Compound & Theory & Interfacial work of separation [J m-2] & Shortest film–substrate distance [Å] & Interfacial dipole energy [eV] \\
\hline
cubic LiBr(110)/cubic Y₂O₃(110) & r2SCAN+rVV10 & 1.19 & 1.86 & 2.88 \\
P3221 CaIr2P2(10-10) on Pmn21 Ag3PS4(100) & r2SCAN+rVV10 & 1.60 & 2.47 & -0.843 \\